DFT results

Within HSE06, the zinc indium titanium oxide ZnIn2TiO6 (space group R3, rhombohedral) is found to have a calculated bandgap energy of 4.2 eV.

Within r2SCAN+U+rVV10, TiGe2F8 (space group C2/c, monoclinic) is found to have a calculated bandgap energy of 3.1 eV.